DFT results

With DFT-r2SCAN, we obtain for Si in No. 227 (stretched along [100] with all other stress components relaxed to a constant 2 GPa hydrostatic tension, stress and strain in excess of their hydrostatic values) an ε<sub>trans</sub> along [010] at ε<sub>axial</sub> = +30% of -3.9 % and an ε<sub>trans</sub> along [010] at ε<sub>axial</sub> = +32.5% of -5.1 %.

With DFT-r2SCAN, we obtain for Ta in No. 229 (uniaxial tension along [111] superimposed on a constant hydrostatic pressure of 8 GPa, other stress components relaxed, stress and strain relative to the hydrostatic state) an ε<sub>trans</sub> along [1-10] at ε<sub>axial</sub> = +12.5% of -4.2 %, an ε<sub>trans</sub> along [1-10] at ε<sub>axial</sub> = +15% of -4.8 %, an ε<sub>trans</sub> along [1-10] at ε<sub>axial</sub> = +17.5% of -5.3 % and an ε<sub>trans</sub> along [1-10] at ε<sub>axial</sub> = +20% of -5.8 %.

Calculations on Al<sub>2</sub>O<sub>3</sub> in No. 167 (corundum phase, under uniaxial tensile stress in the [10-11] direction) with DFT-r2SCAN yield an ε<sub>trans</sub> along [-12-10] at ε<sub>axial</sub> = +1% of -0.1 %, an ε<sub>trans</sub> along [-12-10] at ε<sub>axial</sub> = +2.5% of -0.2 %, an ε<sub>trans</sub> along [-12-10] at ε<sub>axial</sub> = +5% of -0.4 %, an ε<sub>trans</sub> along [-12-10] at ε<sub>axial</sub> = +7.5% of -0.4 %, an ε<sub>trans</sub> along [-12-10] at ε<sub>axial</sub> = +10% of -0.3 % and an ε<sub>trans</sub> along [-12-10] at ε<sub>axial</sub> = +12.5% of 0.0 %.

Calculations on WSi<sub>2</sub> in No. 139 (C11b-type, [001] compression, transverse and shear stresses relaxed) with DFT-r2SCAN (remark: past the first instability in r2SCAN) yield a transverse strain along [100] at 30% compressive strain of 10.9 %.

Calculations on AlNi in No. 221 (uniaxial tension along [111] superimposed on a constant hydrostatic pressure of 4 GPa, other stress components relaxed, stress and strain relative to the hydrostatic state) with DFT-r2SCAN (remark: past the first instability in r2SCAN) yield an ε<sub>trans</sub> (⊥ load, ⊥ [1-10]) at ε<sub>axial</sub> = +15% of -3.0 %, an ε<sub>trans</sub> (⊥ load, ⊥ [1-10]) at ε<sub>axial</sub> = +17.5% of -3.5 %, an ε<sub>trans</sub> (⊥ load, ⊥ [1-10]) at ε<sub>axial</sub> = +20% of -4.0 %, an ε<sub>trans</sub> (⊥ load, ⊥ [1-10]) at ε<sub>axial</sub> = +22.5% of -4.5 %, an ε<sub>trans</sub> (⊥ load, ⊥ [1-10]) at ε<sub>axial</sub> = +25% of -5.0 % and an ε<sub>trans</sub> (⊥ load, ⊥ [1-10]) at ε<sub>axial</sub> = +27.5% of -5.4 %.

Calculations on WC in No. 187 (WC prototype, [10-10] tensile loading, all other stresses zero) with DFT-r2SCAN yield an ε<sub>trans</sub> (⊥ load, ⊥ [-12-10]) at ε<sub>axial</sub> = +1% of -0.1 %, an ε<sub>trans</sub> (⊥ load, ⊥ [-12-10]) at ε<sub>axial</sub> = +2.5% of -0.3 %, an ε<sub>trans</sub> (⊥ load, ⊥ [-12-10]) at ε<sub>axial</sub> = +5% of -0.6 %, an ε<sub>trans</sub> (⊥ load, ⊥ [-12-10]) at ε<sub>axial</sub> = +7.5% of -0.9 %, an ε<sub>trans</sub> (⊥ load, ⊥ [-12-10]) at ε<sub>axial</sub> = +10% of -1.2 % and an ε<sub>trans</sub> (⊥ load, ⊥ [-12-10]) at ε<sub>axial</sub> = +12.5% of -1.5 %.

Calculations on CeO2 in Fm-3m (fluorite-type structure, in tension along [110], other stresses relaxed) with DFT-r2SCAN (remark: past the first instability in r2SCAN) yield an ε<sub>trans</sub> along [001] at ε<sub>axial</sub> = +30% of -1.1 %, an ε<sub>trans</sub> along [001] at ε<sub>axial</sub> = +32.5% of -1.0 % and an ε<sub>trans</sub> along [001] at ε<sub>axial</sub> = +35% of -0.8 %.

Calculations on Co in No. 194 (stretched along [2-1-10] with all other stress components relaxed to a constant 2 GPa hydrostatic tension, stress and strain in excess of their hydrostatic values) with DFT-PBEsol yield an ε<sub>trans</sub> along [0001] at ε<sub>axial</sub> = +1% of -0.2 %, an ε<sub>trans</sub> along [0001] at ε<sub>axial</sub> = +2.5% of -0.4 %, an ε<sub>trans</sub> along [0001] at ε<sub>axial</sub> = +5% of -0.8 %, an ε<sub>trans</sub> along [0001] at ε<sub>axial</sub> = +6.2% of -1.1 %, an ε<sub>trans</sub> along [0001] at ε<sub>axial</sub> = +7.5% of -1.3 % and an ε<sub>trans</sub> along [0001] at ε<sub>axial</sub> = +8.4% of -1.5 %.

Calculations on an ordered alloy with Be substituting for 1 of 8 Al atoms in AlN in No. 186 (wurtzite, charge-neutral Al<sub>7</sub>BeN<sub>8</sub> supercell, space group P3m1, uniaxial tension along [0001], other stress components relaxed) with DFT-r2SCAN yield an ε<sub>trans</sub> (⊥ load, ⊥ [2-1-10]) at ε<sub>axial</sub> = +1% of -0.3 %, an ε<sub>trans</sub> (⊥ load, ⊥ [2-1-10]) at ε<sub>axial</sub> = +2.5% of -0.7 %, an ε<sub>trans</sub> (⊥ load, ⊥ [2-1-10]) at ε<sub>axial</sub> = +5% of -1.2 %, an ε<sub>trans</sub> (⊥ load, ⊥ [2-1-10]) at ε<sub>axial</sub> = +7.5% of -1.5 %, an ε<sub>trans</sub> (⊥ load, ⊥ [2-1-10]) at ε<sub>axial</sub> = +8.8% of -1.7 % and an ε<sub>trans</sub> (⊥ load, ⊥ [2-1-10]) at ε<sub>axial</sub> = +10% of -1.8 %.

Calculations on TiSi<sub>2</sub> in No. 70 (C54 structure, axes b < a < c, in compression along [001], other stresses relaxed) with DFT-r2SCAN (remark: past the first instability in r2SCAN) yield a transverse strain ε<sub>⊥</sub> orthogonal to [100] and the load under an applied compressive strain of 16% of 9.6 %, a transverse strain ε<sub>⊥</sub> orthogonal to [100] and the load under an applied compressive strain of 16.6% of 10.8 % and a transverse strain ε<sub>⊥</sub> orthogonal to [100] and the load under an applied compressive strain of 18% of 14.2 %.

Calculations on Mo in No. 229 (uniaxial tension along [111] superimposed on a constant hydrostatic pressure of 8 GPa, other stress components relaxed, stress and strain relative to the hydrostatic state) with DFT-r2SCAN yield an ε<sub>trans</sub> (⊥ load, ⊥ [1-10]) at ε<sub>axial</sub> = +15% of -4.4 %, an ε<sub>trans</sub> (⊥ load, ⊥ [1-10]) at ε<sub>axial</sub> = +17.5% of -5.0 %, an ε<sub>trans</sub> (⊥ load, ⊥ [1-10]) at ε<sub>axial</sub> = +20% of -5.5 %, an ε<sub>trans</sub> (⊥ load, ⊥ [1-10]) at ε<sub>axial</sub> = +22.5% of -6.1 %, an ε<sub>trans</sub> (⊥ load, ⊥ [1-10]) at ε<sub>axial</sub> = +25% of -6.8 % and an ε<sub>trans</sub> (⊥ load, ⊥ [1-10]) at ε<sub>axial</sub> = +27.5% of -7.5 %.

Calculations on CoSi2 in Fm-3m (fluorite-type structure, under a constant hydrostatic pressure of 8 GPa, in tension along [100], other stresses relaxed, stress and strain counted from the hydrostatic state) with DFT-r2SCAN (remark: run without spin, though a magnetic state lies lower at the highest stress; past the first instability in r2SCAN) yield an ε<sub>trans</sub> (⊥ load, ⊥ [010]) at ε<sub>axial</sub> = +60% of -10.9 %, an ε<sub>trans</sub> (⊥ load, ⊥ [010]) at ε<sub>axial</sub> = +62.5% of -11.1 %, an ε<sub>trans</sub> (⊥ load, ⊥ [010]) at ε<sub>axial</sub> = +65% of -11.2 %, an ε<sub>trans</sub> (⊥ load, ⊥ [010]) at ε<sub>axial</sub> = +67.5% of -11.4 % and an ε<sub>trans</sub> (⊥ load, ⊥ [010]) at ε<sub>axial</sub> = +70% of -11.4 %.

Calculations on InSb in No. 216 (stretched along [100], otherwise unconstrained) with DFT-r2SCAN yield an ε<sub>trans</sub> (⊥ load, ⊥ [010]) at ε<sub>axial</sub> = +30% of -7.5 % and an ε<sub>trans</sub> (⊥ load, ⊥ [010]) at ε<sub>axial</sub> = +32.5% of -8.5 %.

With DFT-r2SCAN, we obtain for SiO<sub>2</sub> in No. 152 (α-quartz, uniaxial compression along [10-10], all other stress components relaxed) a transverse strain ε<sub>⊥</sub> orthogonal to [-12-10] and the load under an applied compressive strain of 0.8% of 0.1 %, a transverse strain ε<sub>⊥</sub> orthogonal to [-12-10] and the load under an applied compressive strain of 2% of 0.2 %, a transverse strain ε<sub>⊥</sub> orthogonal to [-12-10] and the load under an applied compressive strain of 4% of 0.3 %, a transverse strain ε<sub>⊥</sub> orthogonal to [-12-10] and the load under an applied compressive strain of 6% of 0.5 %, a transverse strain ε<sub>⊥</sub> orthogonal to [-12-10] and the load under an applied compressive strain of 8% of 0.6 % and a transverse strain ε<sub>⊥</sub> orthogonal to [-12-10] and the load under an applied compressive strain of 10% of 0.8 %.

With DFT-r2SCAN, we obtain for TiN in No. 225 ([110] compression with full transverse and shear relaxation) a transverse strain ε<sub>⊥</sub> orthogonal to [001] and the load under an applied compressive strain of 0.8% of 0.3 %, a transverse strain ε<sub>⊥</sub> orthogonal to [001] and the load under an applied compressive strain of 2% of 0.7 %, a transverse strain ε<sub>⊥</sub> orthogonal to [001] and the load under an applied compressive strain of 4% of 1.4 %, a transverse strain ε<sub>⊥</sub> orthogonal to [001] and the load under an applied compressive strain of 6% of 2.3 %, a transverse strain ε<sub>⊥</sub> orthogonal to [001] and the load under an applied compressive strain of 8% of 3.2 % and a transverse strain ε<sub>⊥</sub> orthogonal to [001] and the load under an applied compressive strain of 10% of 4.0 %.

Calculations on Rh in No. 225 (stretched along [100] with all other stress components relaxed to a constant 2 GPa hydrostatic tension, stress and strain in excess of their hydrostatic values) with DFT-r2SCAN (remark: run without spin, though a magnetic state lies lower at the highest stress; past the first instability in r2SCAN) yield an ε<sub>trans</sub> (⊥ load, ⊥ [010]) at ε<sub>axial</sub> = +27.5% of -5.8 %, an ε<sub>trans</sub> (⊥ load, ⊥ [010]) at ε<sub>axial</sub> = +30% of -6.2 %, an ε<sub>trans</sub> (⊥ load, ⊥ [010]) at ε<sub>axial</sub> = +32.5% of -6.5 % and an ε<sub>trans</sub> (⊥ load, ⊥ [010]) at ε<sub>axial</sub> = +35% of -6.7 %.

With DFT-r2SCAN, we obtain for Al in Fm-3m (in tension along [111], other stresses relaxed) an ε<sub>trans</sub> (⊥ load, ⊥ [1-10]) at ε<sub>axial</sub> = +1% of -0.3 %, an ε<sub>trans</sub> (⊥ load, ⊥ [1-10]) at ε<sub>axial</sub> = +2.5% of -0.6 %, an ε<sub>trans</sub> (⊥ load, ⊥ [1-10]) at ε<sub>axial</sub> = +5% of -1.2 %, an ε<sub>trans</sub> (⊥ load, ⊥ [1-10]) at ε<sub>axial</sub> = +7.5% of -1.6 %, an ε<sub>trans</sub> (⊥ load, ⊥ [1-10]) at ε<sub>axial</sub> = +10% of -2.0 % and an ε<sub>trans</sub> (⊥ load, ⊥ [1-10]) at ε<sub>axial</sub> = +12.5% of -2.3 %.

With DFT-r2SCAN, we obtain for AlRu in No. 221 (uniaxial tension along [111] superimposed on a constant hydrostatic pressure of 8 GPa, other stress components relaxed, stress and strain relative to the hydrostatic state) (remark: run without spin, though a magnetic state lies lower at the highest stress; past the first instability in r2SCAN) an ε<sub>trans</sub> along [1-10] at ε<sub>axial</sub> = +15% of -3.8 %, an ε<sub>trans</sub> along [1-10] at ε<sub>axial</sub> = +17.5% of -4.4 %, an ε<sub>trans</sub> along [1-10] at ε<sub>axial</sub> = +20% of -5.1 %, an ε<sub>trans</sub> along [1-10] at ε<sub>axial</sub> = +22.5% of -5.7 %, an ε<sub>trans</sub> along [1-10] at ε<sub>axial</sub> = +25% of -6.3 % and an ε<sub>trans</sub> along [1-10] at ε<sub>axial</sub> = +27.5% of -6.9 %.

With DFT-r2SCAN, we obtain for W in No. 229 (stretched along [100] with all other stress components relaxed to a constant 2 GPa hydrostatic tension, stress and strain in excess of their hydrostatic values) an ε<sub>trans</sub> (⊥ load, ⊥ [010]) at ε<sub>axial</sub> = +15% of -4.4 %, an ε<sub>trans</sub> (⊥ load, ⊥ [010]) at ε<sub>axial</sub> = +17.5% of -5.2 % and an ε<sub>trans</sub> (⊥ load, ⊥ [010]) at ε<sub>axial</sub> = +20% of -6.3 %.

Calculations on NiSi in No. 62 (MnP prototype, b < a < c setting, [110] tensile loading, other stresses relaxed to zero) with DFT-r2SCAN (remark: the structure may change to another form before the highest stress) yield an ε<sub>trans</sub> (⊥ load, ⊥ [001]) at ε<sub>axial</sub> = +12.8% of -6.1 %, an ε<sub>trans</sub> (⊥ load, ⊥ [001]) at ε<sub>axial</sub> = +13.1% of -6.4 %, an ε<sub>trans</sub> (⊥ load, ⊥ [001]) at ε<sub>axial</sub> = +13.8% of -6.4 %, an ε<sub>trans</sub> (⊥ load, ⊥ [001]) at ε<sub>axial</sub> = +15% of -6.7 % and an ε<sub>trans</sub> (⊥ load, ⊥ [001]) at ε<sub>axial</sub> = +17.5% of -7.1 %.

Calculations on Cu in No. 225 (stretched along [221], otherwise unconstrained) with DFT-r2SCAN yield an ε<sub>trans</sub> along [1-10] at ε<sub>axial</sub> = +1% of 0.0 %, an ε<sub>trans</sub> along [1-10] at ε<sub>axial</sub> = +2.5% of 0.2 %, an ε<sub>trans</sub> along [1-10] at ε<sub>axial</sub> = +5% of 0.5 %, an ε<sub>trans</sub> along [1-10] at ε<sub>axial</sub> = +6.2% of 0.9 %, an ε<sub>trans</sub> along [1-10] at ε<sub>axial</sub> = +7.5% of 1.4 % and an ε<sub>trans</sub> along [1-10] at ε<sub>axial</sub> = +10% of 3.6 %.

Calculations on TaLiO<sub>3</sub> in No. 161 (LiNbO<sub>3</sub> prototype, [10-1-1] tensile loading, all other stresses zero) with DFT-r2SCAN yield an ε<sub>trans</sub> along [-12-10] at ε<sub>axial</sub> = +10% of -1.7 % and an ε<sub>trans</sub> along [-12-10] at ε<sub>axial</sub> = +12.5% of -1.6 %.

Calculations on TaAl3 in I4/mmm (D022 structure, in tension along [001], other stresses relaxed) with DFT-r2SCAN (remark: past the first instability in r2SCAN) yield an ε<sub>trans</sub> (⊥ load, ⊥ [100]) at ε<sub>axial</sub> = +17.5% of -1.5 %, an ε<sub>trans</sub> (⊥ load, ⊥ [100]) at ε<sub>axial</sub> = +20% of -1.6 %, an ε<sub>trans</sub> (⊥ load, ⊥ [100]) at ε<sub>axial</sub> = +22.5% of -1.7 %, an ε<sub>trans</sub> (⊥ load, ⊥ [100]) at ε<sub>axial</sub> = +25% of -1.8 %, an ε<sub>trans</sub> (⊥ load, ⊥ [100]) at ε<sub>axial</sub> = +27.5% of -1.9 % and an ε<sub>trans</sub> (⊥ load, ⊥ [100]) at ε<sub>axial</sub> = +30% of -2.0 %.

With DFT-r2SCAN, we obtain for Ge in No. 227 (stretched along [110], otherwise unconstrained) an ε<sub>trans</sub> along [001] at ε<sub>axial</sub> = +30% of -18.8 %.